First-principles data

r²SCAN run on monoclinic LiSi₁₁BO₂₄ in C2, monoclinic finished: D_calc = 2.65 g/cc, energy relative to competing phases = 23 meV atom⁻¹, cohesion energy = 6.39 eV per atom
r2SCAN+U run on CrV2O7 in C2 finished: D_calc = 3.47 g/cc
r²SCAN run on D022 Ni₃V finished: D_calc = 8.68 g/cc, energy relative to competing phases = -47 meV atom⁻¹, cohesion energy = 4.88 eV per atom, density of states at the Fermi energy = 0.55 per eV per atom
r2SCAN+rVV10 run on orthorhombic RbCu₂Si (rubidium copper silicide) in Cmmm, orthorhombic finished: D_calc = 4.33 g/cc, energy relative to competing phases = 68 meV atom⁻¹, cohesion energy = 3.50 eV per atom, density of states at the Fermi energy = 0.43 per eV per atom
r2SCAN+rVV10 run on Na3Dy5Cl18 in P3 finished: D_calc = 4.37 g/cc, energy relative to competing phases = 12 meV atom⁻¹
r²SCAN run on cubic TaBa₂SbO₆ in Fm3̄m, cubic finished: D_calc = 7.22 g/cc, energy relative to competing phases = 126 meV atom⁻¹, cohesion energy = 5.86 eV per atom
r²SCAN run on monoclinic intermetallic Er₃Pt₂ in C2/m, monoclinic finished: D_calc = 12.55 g/cc, energy relative to competing phases = 37 meV atom⁻¹, density of states at the Fermi energy = 0.62 per eV per atom
r2SCAN+rVV10 run on trigonal SbIO₆ in P312, trigonal finished: D_calc = 5.01 g/cc, cohesion energy = 3.35 eV per atom
r²SCAN run on tetragonal LaCoGe₃ (lanthanum cobalt germanide) in I4mm, tetragonal finished: D_calc = 7.43 g/cc, energy relative to competing phases = -52 meV atom⁻¹, cohesion energy = 4.63 eV per atom, density of states at the Fermi energy = 0.35 per eV per atom
r2SCAN+rVV10 run on Cs2Mg2(SO4)3 in P213 finished: D_calc = 3.89 g/cc, energy relative to competing phases = -24 meV atom⁻¹, cohesion energy = 4.73 eV per atom
r²SCAN run on orthorhombic Ca₃Au₂Si₂ (calcium gold silicide) in Imm2, orthorhombic finished: D_calc = 5.63 g/cc, energy relative to competing phases = 68 meV atom⁻¹, cohesion energy = 3.88 eV per atom, density of states at the Fermi energy = 0.58 per eV per atom
r²SCAN run on B2 AgLa finished: D_calc = 7.37 g/cc, energy relative to competing phases = 7 meV atom⁻¹, cohesion energy = 3.66 eV per atom, density of states at the Fermi energy = 0.74 per eV per atom
r²SCAN run on rhombohedral intermetallic Pr₃Pt₂ in R3̄, rhombohedral finished: D_calc = 9.97 g/cc, energy relative to competing phases = 8 meV atom⁻¹, density of states at the Fermi energy = 0.89 per eV per atom
r²SCAN run on monoclinic rubidium orthovanadate (Rb₃VO₄) in P2₁/m, monoclinic finished: D_calc = 3.80 g/cc, energy relative to competing phases = 7 meV atom⁻¹, cohesion energy = 4.63 eV per atom
r²SCAN run on LiF in Fm-3m finished: D_calc = 2.71 g/cc, cohesion energy = 4.39 eV per atom; vs observed: density = 2.6 g/cm³ (rock-salt), cohesive energy = 854.33 kJ/mol (298 K)
r2SCAN+rVV10 run on triclinic B₄O₅S in P1, triclinic finished: D_calc = 2.03 g/cc, energy relative to competing phases = 78 meV atom⁻¹, cohesion energy = 6.41 eV per atom